First-principles data

| Formula | Space group | Method | Calculated monolayer band gap [eV] |
|---|---|---|---|
| I2La2O4Si | P-1 | hybrid DFT (HSE06) | 4.66 |
| B2CaH8O8 | P-1 | hybrid DFT (HSE06) | 6.13 |